DFT results

compound  system  method  remark  result
interstitial H in amorphous In-Ga-Zn-O with an In:Ga:Zn atomic ratio of 3:2:1  S4 (174-atom structural model)  HSE06 (relaxed in HSE06)  a learned potential made the glass; not checked against measurements; the RPA puts such levels lower in energy  transition level below conduction band (+1/-1, between each charge's most stable site, counting only the hydride at -1) -0.98 eV; transition level below conduction band (+1/-1, between each charge's most stable site) -0.68 eV
interstitial O in amorphous In-Ga-Zn-O with an In:Ga:Zn atomic ratio of 3:1:1  site where it relaxes to a peroxide ion in the 0 charge state, with one O coordinated to In at 2.19 and 2.25 Å and the other to Zn at 2.05 Å and In at 2.23 Å  HSE06 (relaxed in HSE06)  a learned potential made the glass; not checked against measurements, and a related check on crystals missed; one site in one model  transition level below conduction band (0/-1) 0.24 eV; transition level above valence band (0/-1) 1.99 eV
oxygen vacancy in amorphous In–Ga–O (In:Ga = 1:1)  S6 (180-atom structural model)  DD-PBE0  a learned potential made the glass; not checked against measurements  transition level below conduction band (+2/0, between each charge's most stable site) 0.00 eV
substitutional N at the O site in low-density amorphous InGaZnO4 (ρ = 5.53 g/cm³)  O site originally coordinated by Ga (1.88 Å) and three Zn (1.96, 2.03 and 2.12 Å)  HSE06 (relaxed in HSE06)  a learned potential made the glass; not checked against measurements, and a related check on crystals missed; one site in one model; includes a lasting rearrangement of the glass  transition level below conduction band (+1/0) 0.33 eV; transition level below conduction band (0/-1) 1.15 eV; transition level above valence band (+1/-1) 1.68 eV; transition level above valence band (+1/0) 2.09 eV; transition level above valence band (0/-1) 1.26 eV
V_O in a-In-Ga-Zn-O (In:Ga:Zn = 1:3:6)  S3 (154-atom structural model)  HSE06 (relaxed in HSE06)  a learned potential made the glass; not checked against measurements; the RPA puts such levels lower in energy  transition level below conduction band (+2/0, between each charge's most stable site) 0.15 eV
N_O defect in a-In-Ga-O (In/Ga = 3/1)  O site originally coordinated by Ga (1.82 Å) and two In (2.23 and 2.24 Å)  HSE06 (relaxed in HSE06)  a learned potential made the glass; not checked against measurements, and a related check on crystals missed; one site in one model  transition level below conduction band (+1/0) 0.44 eV; transition level below conduction band (0/-1) 0.58 eV; transition level above valence band (+1/-1) 1.80 eV; transition level above valence band (+1/0) 1.87 eV; transition level above valence band (0/-1) 1.73 eV
nitrogen incorporated in place of oxygen in an amorphous oxide of In, Ga and Zn in the atomic ratio 1:3:2  O site originally coordinated by Ga (1.82 Å) and three Zn (1.99, 2.00 and 2.02 Å)  DD-PBE0  a learned potential made the glass; not checked against measurements, and a related check on crystals missed; one site in one model  transition level below conduction band (+1/-1) 1.72 eV; transition level above valence band (+1/-1) 2.19 eV
nitrogen incorporated in place of oxygen in an amorphous oxide of In, Ga and Zn in the atomic ratio 1:4:1  where the host O had bonds of 1.82 Å to Ga, 1.96 Å to Zn and 2.08 Å to In  r2SCAN meta-GGA  a learned potential made the glass; not checked against measurements, and a related check on crystals missed; a single hole may be bound too weakly; one site in one model  transition level below conduction band (+1/0) 1.48 eV; transition level below conduction band (0/-1) 0.26 eV; transition level above valence band (+1/0) 0.09 eV; transition level above valence band (0/-1) 1.31 eV
interstitial O in amorphous In-Ga-Zn-O with an In:Ga:Zn atomic ratio of 4:2:3  at a site where it rests at charge 0 as a peroxide ion, with O bonded to Ga at 1.96 Å, Zn at 2.07 Å, and O bonded to Zn at 2.19 Å, In at 2.29 Å, In at 2.37 Å  HISS  a learned potential made the glass; not checked against measurements, and a related check on crystals missed; one site in one model  transition level below conduction band (0/-2) 0.82 eV; transition level above valence band (0/-2) 2.37 eV
F on O's site in amorphous Ga2O3  at an O site originally bonded to Ga at 1.90 Å, Ga at 1.90 Å, Ga at 1.98 Å  HSE06 hybrid DFT  a learned potential made the glass; not checked against measurements; one site in one model  transition level below conduction band (+1/-1) 0.03 eV
interstitial O in amorphous In2O3  at a site where it rests at charge 0 as a peroxide ion, with O bonded to In at 2.16 Å, In at 2.22 Å, and O bonded to In at 2.11 Å, In at 2.33 Å, In at 2.53 Å  HSE06 hybrid DFT  a learned potential made the glass; not checked against measurements, and a related check on crystals missed; a single hole may be bound too weakly; one site in one model  transition level below conduction band (0/-1) -0.08 eV; transition level below conduction band (-1/-2) 0.65 eV; transition level above valence band (0/-1) 2.11 eV; transition level above valence band (-1/-2) 1.38 eV
oxygen interstitial (O_i) in amorphous In-Zn oxide with In:Zn = 2:1  at a site where it relaxes in charge state 0 to a peroxide ion, with O–In bonds of 2.17 and 2.18 Å on one O and 2.14 and 2.26 Å on the other  r2SCAN meta-GGA  a learned potential made the glass; not checked against measurements, and a related check on crystals missed; the RPA puts such levels lower in energy; one site in one model  transition level below conduction band (0/-2) 0.45 eV
N on O's site in amorphous Ga-Zn oxide (Ga:Zn = 2:1)  at an O site originally bonded to Ga at 1.85 Å, Ga at 1.90 Å, Ga at 1.90 Å  HISS  a learned potential made the glass; not checked against measurements, and a related check on crystals missed; a single hole may be bound too weakly; one site in one model  transition level below conduction band (+1/0) 1.83 eV; transition level below conduction band (0/-1) 2.20 eV; transition level above valence band (+1/0) 2.41 eV; transition level above valence band (0/-1) 2.04 eV
N_O defect in a-In-Ga-O (In/Ga = 1/2)  O site originally coordinated by Ga (1.83 Å) and two In (2.06 and 2.15 Å)  HSE06 (relaxed in HSE06)  a learned potential made the glass; not checked against measurements, and a related check on crystals missed; one site in one model  transition level below conduction band (+1/0) 0.43 eV; transition level below conduction band (0/-1) 1.54 eV; transition level above valence band (+1/-1) 1.95 eV; transition level above valence band (+1/0) 2.51 eV; transition level above valence band (0/-1) 1.40 eV
F on O's site in amorphous In-Ga-Zn oxide (In:Ga:Zn = 2:1:3)  at an O site originally bonded to Ga at 1.84 Å, Zn at 2.00 Å, Ga at 2.15 Å, In at 2.18 Å  HSE06 hybrid DFT  a learned potential made the glass; not checked against measurements; one site in one model  transition level below conduction band (+1/-1) -0.52 eV
an interstitial O2 molecule in amorphous In-Ga-Zn oxide (In:Ga:Zn = 10:1:1)  at a site beside a void where it rests at charge 0 as a triplet O2 molecule, with O bonded to In at 2.61 Å, and O bonded to Zn at 2.40 Å  DD-PBE0  a learned potential made the glass; not checked against measurements, and a related check on crystals missed; one site in one model  transition level below conduction band (0/-2) 0.77 eV; transition level below conduction band (0/-1) 0.84 eV; transition level below conduction band (-1/-2) 0.70 eV
peroxide center from intrinsic hole trapping (q = +2) in amorphous indium-gallium-zinc oxide with a metal atom ratio of 2:1:1  residing within a few Å of an O atom with states at the top of the valence band, original first shell: 1 Zn at 1.92 Å, 2 In at 2.06 and 2.13 Å  DD-PBE0  a learned potential made the glass; not checked against measurements, and a related check on crystals missed; one site in one model  transition level below conduction band (+2/0) 1.81 eV; transition level above valence band (+2/0) 1.35 eV
N_O defect in a-In-Zn-O (In/Zn = 1/3)  where the host O atom was bonded to Zn at 1.93, 1.96 and 2.19 Å and to In at 2.17 Å  r2SCAN meta-GGA  a learned potential made the glass; not checked against measurements, and a related check on crystals missed; the RPA puts such levels lower in energy; one site in one model  transition level below conduction band (+1/-1) 0.25 eV
hydrogen interstitial (H_i) in amorphous Ga-Zn oxide with Ga:Zn = 1:5  S6 (150-atom structural model)  r2SCAN meta-GGA  a learned potential made the glass; not checked against measurements; the RPA puts such levels lower in energy; corrected for the glass's own relaxation  transition level below conduction band (+1/-1, between each charge's most stable site, counting only the hydride at -1) -1.00 eV; transition level below conduction band (+1/-1, between each charge's most stable site) -0.87 eV
interstitial O in amorphous In-Ga-Zn-O with an In:Ga:Zn atomic ratio of 5:1:6  at a site where it rests at charge 0 as a peroxide ion, with O bonded to Zn at 2.00 Å, In at 2.18 Å, and O bonded to Zn at 2.05 Å, In at 2.20 Å, In at 2.34 Å  r2SCAN meta-GGA  a learned potential made the glass; not checked against measurements, and a related check on crystals missed; the RPA puts such levels lower in energy; one site in one model; includes a lasting rearrangement of the glass  transition level below conduction band (0/-2) 0.73 eV
N on O's site in amorphous In-Ga oxide (In:Ga = 1:5)  at an O site originally bonded to Ga at 1.84 Å, Ga at 1.84 Å, Ga at 1.92 Å  HISS  a learned potential made the glass; not checked against measurements, and a related check on crystals missed; a single hole may be bound too weakly; one site in one model  transition level below conduction band (0/-1) 1.60 eV; transition level above valence band (0/-1) 2.66 eV
N_O defect in a-Ga-Zn-O (Ga/Zn = 5/1)  at the position of a host O atom formerly bound to Ga (1.87 Å), Ga (1.93 Å) and Ga (1.95 Å)  DD-PBE0  a learned potential made the glass; not checked against measurements, and a related check on crystals missed; one site in one model  transition level below conduction band (+1/-1) 1.96 eV; transition level above valence band (+1/-1) 2.69 eV
N_O defect in a-In-Zn-O (In/Zn = 1/5)  site: O, original coordination: 4 Zn (1.93, 1.99, 2.04, 2.07 Å)  HSE06 (relaxed in HSE06)  a learned potential made the glass; not checked against measurements, and a related check on crystals missed; one site in one model  transition level below conduction band (+1/0) 0.06 eV; transition level below conduction band (0/-1) 0.48 eV; transition level above valence band (+1/-1) 1.72 eV; transition level above valence band (+1/0) 1.93 eV; transition level above valence band (0/-1) 1.51 eV
Re on B's site in free-standing monolayer h-BN  -  r²SCAN+rVV10 with spin–orbit coupling  the conduction band edge is a weakly bound state; such values missed their lab check  transition level below conduction band (+1/0) 3.82 eV; transition level below conduction band (0/-1) 0.66 eV